PBE+U run on Zn4CrGaO7 (P63/mmc) finished: maximum site-projected spin moment = 3.040 μ_B
DFT (PBE) run on CaFeSn (Imm2) finished: maximum site-projected spin moment = 2.590 μ_B
RPBE run on BaIrO3 (Pm-3m) (remark: doubtful) finished: maximum site-projected spin moment = 0.549 μ_B
DFT (PBE) run on Mn2CoNiSb2 (R3m), under biaxial strain of +1.6% in the (11-20) plane, other dimensions fixed finished: maximum site-projected spin moment = 3.562 μ_B, energy relative to the unstrained structure = 6.508 meV per atom, average in-plane stress (tensile positive) = 3.767 GPa